Simulation summary

GGA-PBEsol run on HfTi3O8 (C222), (010)-plane biaxial strain: +4.5% finished: lattice constant a = 5.656 Å, lattice constant b = 9.321 Å, lattice constant c = 5.663 Å, density = 5.007 g/cm³, mean distance to the nearest neighbour = 1.980 Å, shortest distance from Ti to its first shell of neighbours = 1.944 Å